We ran r2SCAN+D4 on the (100) surface of NaBeP (space group P4/nmm) (9.4 Å film) and found that its E_vac − E_VBM is 3.79 eV.
When the (100) surface of LuSeO3F (space group P21/m) (8.5 Å film) is calculated with HSE06, the computed energy gap is 5.75 eV.